{"formula": "baddeleyite-type hafnium oxide", "case": "complex of interstitial O and a Nb atom occupying a Hf lattice site, charge -2, spin 1/2, about C1 symmetry, nucleus: O with 2 Hf at 2.07 to 2.16 Å, 1 Nb at 2.08 Å and 2 O at 2.31 to 2.37 Å, part of the defect, 2.08 Å from the atom with the most spin", "xc": "PBEsol on HSE06 geometries", "isotropic ¹⁷O hyperfine coupling a [MHz]": -1.19, "axial ¹⁷O hyperfine coupling b (A∥ = a + 2b) [MHz]": -5.07, "quadrupole coupling eQVzz/h of ¹⁷O [MHz]": 1.91, "net spin on the atom (in its Voronoi cell) [electrons]": 0.035}
{"formula": "monoclinic zirconia", "sg": "P2_1/c", "case": "Tc atom occupying a Zr lattice site, net spin 1 μB at charge -4 and 0 μB at charge -5", "xc": "r2SCAN meta-GGA", "remark": "one charge is never the lowest (negative U); such values missed their lab check", "relaxation energy (charge -4, from the geometry of charge -5) [eV]": 0.72, "Huang Rhys factor (charge -4, from the geometry of charge -5)": 17, "effective phonon energy (charge -4, along the -4/-5 configuration coordinate) [meV]": 33, "relaxation energy (charge -5, from the geometry of charge -4) [eV]": 0.65, "Huang Rhys factor (charge -5, from the geometry of charge -4)": 15, "effective phonon energy (charge -5, along the -4/-5 configuration coordinate) [meV]": 32}
{"formula": "geminal-silanol-terminated α-quartz SiO2(0001) (9.7 OH nm⁻²)", "case": "etch step (*O)SiF3 + HF(g) + MeOH(g) → *OH + CH3OH(g) + SiF4(g) (HF breaking the last Si-O back bond, with MeOH as the proton's relay; once the site has reacted with 1 HF), 1.44 nm² cell", "xc": "HSE06-D3(BJ)//r2SCAN+rVV10", "calculated gap of the thin slab with its surface states (before the step) [eV]": 7.45, "highest occupied level of the slab (before the step, relative to vacuum) [eV]": -9.12, "lowest unoccupied level of the slab (before the step, relative to vacuum) [eV]": -1.67, "calculated gap of the thin slab with its surface states (after the step, with any gaseous product gone) [eV]": 7.41, "highest occupied level of the slab (after the step, with any gaseous product gone, relative to vacuum) [eV]": -9.06, "lowest unoccupied level of the slab (after the step, with any gaseous product gone, relative to vacuum) [eV]": -1.65}
{"formula": "wurtzite aluminum nitride", "sg": "P6_3mc", "case": "complex of a Si atom occupying an Al lattice site and a B atom occupying an Al lattice site, charge -1, C1 symmetry, local vibrational mode: the highest of 4, mainly a stretch of N-Si", "xc": "r2SCAN meta-GGA", "harmonic wavenumber [cm-1]": 973, "harmonic wavenumber (³⁰Si in place of ²⁸Si at the defect's Si) [cm-1]": 966, "harmonic wavenumber (¹⁵N in place of ¹⁴N at an N 1.69 Å from the defect's Si) [cm-1]": 951}
{"formula": "perovskite cell of 8 CaTiO3 units with co-substitution of 4 Ca by Nd and 4 Ti by Al", "case": "one quasi-random cell, stress-free, space group P1, pseudocubic axes a ≤ b ≤ c", "xc": "DFT (PBEsol)", "remark": "the same calculation in r2SCAN+rVV10 missed its lab check; the perovskite cell's tilts and polarity may come from its cation order; the cell is polar, so this may be a frozen ferroelectric's response", "soft-mode frequency along a [cm-1]": 180, "soft-mode frequency along b [cm-1]": 144, "soft-mode frequency along c [cm-1]": 161, "soft-mode share of the ionic permittivity along a": 0.12, "soft-mode share of the ionic permittivity along b": 0.12, "soft-mode share of the ionic permittivity along c": 0.16}
{"formula": "zinc-blende AlAs", "sg": "F-43m", "case": "Ge on As's site, charge +1, 2 unpaired electrons, no free-carrier scattering", "xc": "r2SCAN + T-matrix and Boltzmann transport", "remark": "this method missed its lab check on dopants that give free carriers; the defect's scattering is probably a little low; leaves out scattering by the defect's spin or reorientation; rough, as its electronic state depends on the k-points; sensitive to a small gap between the defect's levels", "lattice thermal conductivity at 300 K (1e17 defects/cm³) [W/(m K)]": 100, "lattice thermal conductivity at 300 K (1e18 defects/cm³) [W/(m K)]": 96.7, "lattice thermal conductivity at 300 K (1e19 defects/cm³) [W/(m K)]": 75.4, "lattice thermal conductivity at 300 K (1e20 defects/cm³) [W/(m K)]": 34.2, "lattice thermal conductivity at 300 K (1e21 defects/cm³) [W/(m K)]": 11.7}
{"formula": "Co/Ni(2 ML)/Cu(111) (single adatom, pseudomorphic film)", "xc": "r2SCAN+rVV10", "remark": "not checked against measurements; the added element's arrangement is assumed", "hopping diffusion barrier in the easiest direction [eV]": 0.076}
{"formula": "O vacancy with added N near the amorphous HfO2/amorphous SiO2 interface (model 2)", "case": "0.3 Å into the amorphous HfO2 from interface 1", "xc": "HSE06 hybrid DFT", "remark": "one site in one model", "net spin moment (charge state -1) [μB]": 0.00, "length of the N atom's shortest bond, to Si (charge state -1) [Å]": 1.657, "intrinsic atomic orbital (IAO) charge of the N atom (charge state -1) [e]": -1.08}
{"formula": "amorphous Ta2O5", "case": "reaction Ta-O + CH3OH → Ta-OCH3 + H-O of one molecule with one Ta-O bond, at one 1.84 Å bond picked as typical, with the attacked Ta bonded to 6 O, and the leaving O to 2 Ta at an angle of 145° to the bond, in the product", "xc": "r2SCAN+rVV10", "remark": "a learned potential made the glass; other bonds change too; the attacked bond doesn't fully break", "distance from the attacked Ta to the leaving O [Å]": 2.04, "distance from the attacked Ta to the molecule's O [Å]": 2.06, "distance from the molecule's O to the transferred H [Å]": 3.07, "distance from the leaving O to the transferred H [Å]": 0.98}
{"formula": "HCO on C6H6/Mo(110) at a precoverage of 1.7 C6H6/nm²", "case": "1.75 nm² cell", "xc": "rev-vdW-DF2", "shortest bond from adsorbate C to surface Mo [Å]": 2.11, "shortest bond from adsorbate O to surface Mo [Å]": 2.09, "C-H bond length within the adsorbate [Å]": 1.11, "C-O bond length within the adsorbate [Å]": 1.43}
{"formula": "the reaction HI* → H* + I* on Ru(0001) precovered with 1.9 chd per nm²", "case": "1.59 nm² cell, chd: 1,3-cyclohexadiene", "xc": "harmonic transition-state theory on optB88-vdW//rev-vdW-DF2", "remark": "the same calculation in rev-vdW-DF2 missed its lab check on clean surfaces' barriers; the saddle is mainly another motion than the bond's breaking", "log10 of the forward rate constant in s⁻¹ (200 °C)": 13.0, "log10 of the forward rate constant in s⁻¹ (300 °C)": 13.1, "log10 of the forward rate constant in s⁻¹ (400 °C)": 13.1, "log10 of the backward rate constant in s⁻¹ (300 °C, per site at unit coverages)": -6.6}
{"formula": "cubic silicon", "sg": "Fd-3m", "case": "S_Si at the extrinsic Frank partial, Burgers vector 1/3⟨111⟩, line along ⟨110⟩, fault plane (111), core structure: 5/7 ring, with every atom fourfold, one defect per 15.4 Å of line", "xc": "HSE06 on r2SCAN geometries", "remark": "the same calculation in r2SCAN missed its lab check", "binding energy to the dislocation (positive if they attract, Fermi level at mid-gap, charge 0 at the core and +1 in the bulk) [eV]": 1.58, "binding energy to the dislocation (positive if they attract, charge +1) [eV]": 1.55, "binding energy to the dislocation (positive if they attract, charge 0) [eV]": 1.93}
{"formula": "Si2H6 adsorbed on Ru/Si-terminated CsCl-type RuSi(110) precovered with 12.3 F per nm²", "case": "0.97 nm² cell", "xc": "r2SCAN+rVV10//rev-vdW-DF2", "remark": "the same calculation in rev-vdW-DF2 missed its lab check on clean surfaces; the surface itself rearranges; the layer rearranges into a lower form than its reference; an adsorbed state may be short-lived; it may split as it lands; an adsorbate has partly split; the layer has a lower arrangement that the search missed; may include a further rebuilding of the surface; it binds differently on the clean surface", "change in adsorption energy from the clean surface (positive if weaker) [eV]": 2.68}
{"formula": "dissociation of [MoOF(OH)3(H2O)]⁻ into [MoOF(OH)4]²⁻ and H⁺ in water", "xc": "ωB97M-V/SMD//B3LYP-D4 with no outer waters and a literature proton hydration energy", "remark": "this method missed its lab check; the method's mean absolute error on like measurements is 4.1 log units", "pKa at 25 °C": 14.5, "standard Gibbs energy of reaction at 25 °C [kJ/mol]": 82.5}
{"formula": "hydroxylated anatase TiO2(001) at a terminal OH coverage of 4.7 nm⁻²", "case": "surface Ti atom (bonded to 4 O, and to O of the adsorbate; 1.4 Å below the adsorbate-free surface's top heavy atom) beside adsorbed atomic O, coverage 0.78 per nm²", "xc": "r2SCAN on r2SCAN+rVV10 geometries", "remark": "the real surface's full reconstruction is left out; a bond of the surface opens", "Bader charge of Ti (ground state) [e]": 2.26, "Bader charge of Ti (with the core hole, counting its charge) [e]": 2.07}
{"formula": "ordered Hf0.5Zr0.5O2", "sg": "Pc", "case": "complex of an O vacancy and a La atom occupying a Zr lattice site, polar orthorhombic phase, Hf and Zr in alternate (001) planes, charge 0, spin 1/2, on the O site with 1 Hf and 2 Zr at a mean 2.11 Å, about C1 symmetry, nucleus: O with 2 Zr at 2.05 to 2.28 Å and 2 Hf at 2.13 to 2.25 Å, 5.48 Å from the atom with the most spin", "xc": "HSE06 hybrid DFT", "net p spin on the atom (in its PAW sphere) [electrons]": 0.007}
{"formula": "one Na adatom on free-standing monolayer 1H-MoS2 with two S vacancies, one per face at the closest possible separation, under 4% biaxial tensile strain", "xc": "RPBE on r2SCAN+rVV10 geometries", "remark": "the same calculation in r2SCAN+rVV10 missed its lab check; the highest hop lies on one face, not in the crossing", "energy relative to the free atom (at the transition state for passing through) [eV]": 1.22, "energy relative to an adatom on the pristine sheet (at the transition state for passing through) [eV]": 2.71}
{"formula": "a-InGaZnO4 (cooled at 3 K/ps) with interstitial O", "case": "at a site where it rests at charge 0 as a peroxide ion, with O bonded to Ga at 2.01 Å, In at 2.19 Å, In at 2.30 Å, and O bonded to Zn at 1.96 Å, In at 2.42 Å", "xc": "HSE06 (relaxed in HSE06)", "remark": "a learned potential made the glass; not checked against measurements, and a related check on crystals missed; the RPA puts such levels lower in energy; one site in one model", "transition level below conduction band (0/-2) [eV]": 0.93}
{"formula": "adsorbate-free Co(0001) surface", "case": "ordered monolayer of the carboxylic acid C12H22O2 (R-COOH → RCOO* + ½ H2, R = undec-10-enyl), 5.44 molecules per nm², 2 per cell", "xc": "optB88-vdW on rev-vdW-DF2 geometries", "remark": "not checked against measurements; noisy by about 0.05 eV", "work function of the uncoated surface [eV]": 5.24}
{"formula": "interstitial O near the a-Al2O3/a-SiO2 interface", "case": "2.6 Å into the amorphous Al2O3 from interface 1, bonded to 1 Al + 1 Si at charge +1, bonded to 1 Al + 1 Si at charge -2", "xc": "HSE06 hybrid DFT", "remark": "one site in one model; the defect moves or rebonds away from this site; this method missed its lab check", "isotropic O-17 hyperfine coupling of the atom with the most spin (charge state +1) [MHz]": -49.1}
{"formula": "zincite (zinc oxide)", "case": "complex of a Cu atom occupying a Zn lattice site and an Al atom occupying a Zn lattice site, charge 0, C1 symmetry, local vibrational mode: the 5th highest of 7, in a phonon gap", "xc": "r2SCAN meta-GGA", "remark": "its lab check passed, but had no case like this; the structure may be metastable in r2SCAN", "harmonic wavenumber [cm-1]": 347}
{"formula": "gas-phase formation of RuClF4 and HF from RuF5 and HCl by protonolysis", "xc": "PW6B95-D3(BJ)//ωB97X-D3(BJ)", "remark": "the same calculation in ωB97M-V missed its lab check on transition metals' reaction enthalpies", "reaction enthalpy at 298 K [kJ/mol]": -66.2}
{"formula": "the reaction Ir(EtCp)(cod)* → Ir(cyclo[CH2CH2CHCHCH2CHCHCH])(EtCp)* + H* on Ir(100)", "case": "cod: 1,5-cyclooctadiene", "xc": "rev-vdW-DF2", "remark": "this method puts whole depositions too far uphill; an adsorbate's ring lies on the surface, and has nearly left its metal", "reaction energy (each species adsorbed separately) [eV]": -3.13}
{"formula": "Si-H oxidation in SiH(GeH3)(OH)-H (SiGe model cluster) by CH3COOOH(aq)", "case": "3 further explicit waters, etchant at 1 mol/L, multistep oxidation", "xc": "r2SCAN-D4/SMD//B3LYP-D4", "remark": "this method missed its lab check; in ωB97M-V/SMD it lies below a neighboring minimum, so is no barrier from that side", "Gibbs energy of the first transition state relative to the separated reactants (Si-O forms and 2 H transfers, 25 °C) [kJ/mol]": 53.0, "Gibbs energy of the second transition state relative to the separated reactants (2 H transfers, 25 °C) [kJ/mol]": 47.8}
{"formula": "gas-phase dissociative ionization e⁻ + SbMe2(OiPr) → SbMe2 + OiPr⁺ (rearranged) + 2 e⁻", "xc": "B2GP-PLYP-D3(BJ)//ωB97X-D3(BJ)", "remark": "not checked against measurements", "thermochemical threshold energy at 0 K [eV]": 8.67}
{"formula": "Al2O3 (amorphous, 7.2 surface OH per nm²)", "case": "C atom (in C11H24N3Zr; bonded to 3 H and N; one of 6 alike) of reacted ZrCp(NMe2)3 (turned into C11H24N3Zr (with H from the slab, on O)), coverage 0.45 per nm²", "xc": "r2SCAN ΔSCF on r2SCAN+rVV10 geometries", "remark": "not checked against measurements; one small patch, and a learned potential made the glass; the surface is metastable, as it has a lower form; other products may be lower", "core-level C 1s binding-energy shift (relative to C bonded to 3 H and N in gaseous ZrCp(NMe2)3) [eV]": 0.01, "initial-state part of the C 1s shift (relative to C bonded to 3 H and N in gaseous ZrCp(NMe2)3) [eV]": 0.65, "final-state (screening) part of the C 1s shift (relative to C bonded to 3 H and N in gaseous ZrCp(NMe2)3) [eV]": -0.64}
{"formula": "aqueous Si–H oxidation of SiH3-H with H2SO5 as the oxidant", "case": "3 further explicit waters, etchant at 1 mol/L, its parts already together, one-step oxidation", "xc": "LC-ωPBE-D3(BJ)/SMD//B3LYP-D4", "remark": "this method missed its lab check; B3LYP-D4 and ωB97M-V disagree, so the saddle may be misplaced", "Gibbs energy barrier at 25 °C (largest rise from the reactants or any minimum reached first) [kJ/mol]": 174.5, "log10 of the Eyring rate per bond in s⁻¹ (25 °C, 1 mol/L of preassociated etchant)": -17.8}
{"formula": "single niobium atom on the (100) face of tungsten", "xc": "DFT (PBEsol)", "remark": "the same calculation in r2SCAN+rVV10 missed its lab check on barriers", "hopping diffusion barrier in the easiest direction [eV]": 1.611, "hopping diffusion barrier in the second easiest direction [eV]": 2.294, "barrier for exchange with a surface atom [eV]": 2.007}
{"formula": "interstitial H in amorphous In-Sn-Zn oxide (In:Sn:Zn = 4:1:1)", "case": "150-atom sample no. 1", "xc": "HISS", "remark": "a learned potential made the glass; not checked against measurements", "transition level below conduction band (+1/-1, between each charge's most stable site, counting only the hydride at -1) [eV]": -0.81, "transition level below conduction band (+1/-1, between each charge's most stable site) [eV]": -0.54}
{"formula": "beta-silicon nitride", "case": "complex of interstitial H and a N vacancy, on the N site with 3 Si neighbours at a mean 1.73 Å, net spin 1 μB at charge +1 and 0 μB at charge 0, in a metastable form at charge 0", "xc": "r2SCAN meta-GGA", "remark": "one charge is never the lowest (negative U); a lower electronic state was found; such values missed their lab check", "emission width at 0 K (electron capture at charge +1) [eV]": 0.62}
{"formula": "surface step Rh(hfac)* → Rh(CF3C(O)CC(CF3)O)* + H* on Rh(100)", "case": "hfac: hexafluoroacetylacetonate", "xc": "r2SCAN+rVV10//rev-vdW-DF2", "remark": "this method puts whole depositions too far uphill; a bond is so stretched that an adsorbate may be little more than its pieces; a ligand is bound by another atom than usual", "reaction energy (each species adsorbed separately) [eV]": -0.29}
{"formula": "the reaction Co(iPr-amd)2* → Co(iPr-amd)* + iPr-amd* on Si-terminated CoSi2(111) precovered with 4.0 I per nm²", "case": "1.49 nm² cell, iPr-amd: N,N'-diisopropylacetamidinate", "xc": "rev-vdW-DF2", "remark": "a lower path may have been missed", "Co-N distance in the transition state (breaking bond) [Å]": 2.44, "magnitude of the transition state's imaginary frequency (rigid slab) [cm-1]": 93, "net Bader charge on the adsorbate in the transition state [e]": -0.47, "zero-point correction to the forward barrier [eV]": -0.02}